## pyrite-type GeN2 in Pa-3, -3% uniaxial strain along [111]
r²SCAN results
median optical excitation energy: 9.021 eV
strain energy: 15.86 meV atom⁻¹
tension-positive uniaxial stress: -19.41 GPa

## SeO2 in P4_2/mbc, #135, uniaxial strain ε = -2.4% along [100]
r2SCAN+D3(BJ) results
median optical excitation energy: 7.225 eV
strain energy: 0.816 meV atom⁻¹
tension-positive uniaxial stress: -0.584 GPa